Q: What does CCSD(T)//ωB97X-D3(BJ) give for the gas-phase dissociative ionization e⁻ + SnMe4 → SnMe3⁺ + CH3 + 2 e⁻ (remark: not checked against measurements)?
A: The reaction threshold energy from thermochemistry at 0 K is 9.38 eV.

Task: estimate the PBE0-D3(BJ)//ωB97X-D3(BJ) result for the gas-phase dissociative ionization e⁻ + GaH(OiPr) → GaH + OiPr⁺ (rearranged) + 2 e⁻ (remark: not checked against measurements).
Answer: reaction threshold energy from thermochemistry at 0 K 7.99 eV

Q: What does ωB97M-V//ωB97X-D3(BJ) give for the MoF3 + S⁻ channel of DEA to gaseous MoSF3 (remark: not checked against measurements)?
A: The reaction threshold energy from thermochemistry at 0 K is 1.50 eV.

Task: estimate the ωB97M-V//ωB97X-D3(BJ) result for ion-pair production in the gas phase (e + Mo(CO)(PH3) → PH3⁺ + Mo(CO)⁻ + e) (remark: not checked against measurements; a ground state's spin is unsure; spin-contaminated; the neutral has a lower form).
Answer: reaction threshold energy from thermochemistry at 0 K 9.99 eV

Q: What does CCSD(T)//ωB97X-D3(BJ) give for AlH2⁻ formation through loss of neutral SiH3 in DEA to gaseous AlH2(SiH3) (remark: not checked against measurements)?
A: The reaction threshold energy from thermochemistry at 0 K is 1.86 eV.

Q: What does B2GP-PLYP-D3(BJ)//ωB97X-D3(BJ) give for the gas-phase ion-pair formation e⁻ + SiMe2(SiMe3) → SiMe(SiMe3)⁺ + CH3⁻ + e⁻ (remark: not checked against measurements)?
A: The reaction threshold energy from thermochemistry at 0 K is 9.88 eV.

Q: What does B2GP-PLYP-D3(BJ)//ωB97X-D3(BJ) give for the gas-phase dissociative ionization e⁻ + Mg(OH)(OiPr) → Mg(OH)⁺ + OiPr + 2 e⁻ (remark: not checked against measurements)?
A: The reaction threshold energy from thermochemistry at 0 K is 11.58 eV.

Q: What does PBE0-D3(BJ)//ωB97X-D3(BJ) give for the gas-phase dissociative ionization e⁻ + TaF5(NCMe) → TaF5⁺ + MeCN + 2 e⁻ (NCMe: acetonitrile) (remark: not checked against measurements)?
A: The reaction threshold energy from thermochemistry at 0 K is 14.20 eV.